DFT results

PtNiO3 (Pna2_1) was studied in r²SCAN+U, where its enthalpy of formation equals -0.90 eV/atom.

CaTiSiF2 (P3m1) was studied in r2SCAN meta-GGA, where its enthalpy of formation equals -2.19 eV/atom.

Pt4Cu2SiB2S10 (P222_1) was studied in r2SCAN meta-GGA, where its magnetization M equals 0.00 μB/atom.

Cr4CN3 (P-6m2) was studied in r2SCAN meta-GGA, where its crystallographic density D_x equals 6.75 g/cm3, its energy above the convex hull of competing phases equals 256 meV atom⁻¹, its crystal binding energy relative to isolated atoms equals 4.88 eV/atom and its D(E_F) equals 0.39 per eV per atom.